DFT results

* Si46N32C26H28 model of a-SiCN:H at 21 at% H, one Kr atom, TS at the diffusion bottleneck of one supercell, ring containing 6 Si, 3 C and 3 N, centred 0.7 Å from the nearest atom of the undistorted network, closest approach Kr···H 2.34 Å: r2SCAN+rVV10 (remark: the glass is a bond-switching model; bonds of the glass change) q_Bader(Kr) -0.04 e, maximum displacement magnitude among the glass matrix atoms 1.67 Å, strain energy E_strain of the host glass 2.83 eV, residual deformation energy of the host after guest removal 1.32 eV
* organosilicate glass (SiCOH) with two methyl groups to three Si (modelled as Si27C18O45H54), one Kr atom, at one cell's bottleneck, centred 1.54 Å from the nearest atom of the undisturbed glass, closest contact Kr to H 2.74 Å, at the transition state: r2SCAN+rVV10 (remark: the glass is a bond-switching model) q_Bader(Kr) 0.01 e, maximum displacement magnitude among the glass matrix atoms 1.67 Å, strain energy E_strain of the host glass 0.68 eV
* borophosphosilicate glass (Si28B6P4O75, B:P:Si = 3:2:14), one Kr atom, saddle-point configuration at one model cell's migration bottleneck, inside a ring containing 5 Si, 2 P and 7 O, centre 0.89 Å from the nearest atom of the guest-free glass, minimum guest–host distance 2.79 Å (Kr–O): r2SCAN+rVV10 (remark: the glass is a bond-switching model; bonds of the glass change; counted from a lower form of the glass) q_Bader(Kr) 0.02 e, maximum displacement magnitude among the glass matrix atoms 2.36 Å, strain energy E_strain of the host glass 0.45 eV
* AlN (amorphous), one Kr atom, at rest in the lowest-energy site of one cell, centered 2.15 Å from the nearest atom of the pristine glass, shortest contact Kr–N 2.49 Å: r2SCAN+rVV10 (remark: a learned potential made the glass) q_Bader(Kr) -0.15 e, maximum displacement magnitude among the glass matrix atoms 0.35 Å, strain energy E_strain of the host glass 0.96 eV
* amorphous SiO2 structure of typical density obtained via bond-switching moves, one Kr atom, at rest in the lowest-energy site of one cell, centered 3.25 Å from the nearest atom of the pristine glass, shortest contact Kr–O 3.27 Å: r2SCAN+rVV10 (remark: the glass is a bond-switching model) q_Bader(Kr) 0.01 e, maximum displacement magnitude among the glass matrix atoms 0.03 Å, strain energy E_strain of the host glass 0.00 eV
* Si3N4 (amorphous), one Kr atom, at rest in the lowest-energy site of one cell, centered 2.24 Å from the nearest atom of the pristine glass, shortest contact Kr–N 2.58 Å: r2SCAN+rVV10 (remark: a learned potential made the glass) q_Bader(Kr) -0.02 e, maximum displacement magnitude among the glass matrix atoms 0.36 Å, strain energy E_strain of the host glass 0.73 eV
* sp²-bonded a-BN, one Kr atom, at rest in the lowest-energy site of one cell, centered 2.87 Å from the nearest atom of the pristine glass, shortest contact Kr–N 3.05 Å: r2SCAN+rVV10 (remark: the glass is a bond-switching model) q_Bader(Kr) 0.00 e, maximum displacement magnitude among the glass matrix atoms 0.18 Å, strain energy E_strain of the host glass 0.08 eV
* hydrogenated amorphous silicon-carbon alloy (a-SiC:H) with 42 at.% H (model composition Si40C44H60), one Kr atom, at the TS, bottleneck of one cell, d(center–nearest atom) = 1.01 Å in the unperturbed host, guest–host d_min = 2.29 Å for Kr···H: r2SCAN+rVV10 (remark: the glass is a bond-switching model) q_Bader(Kr) 0.00 e, maximum displacement magnitude among the glass matrix atoms 1.43 Å, strain energy E_strain of the host glass 1.94 eV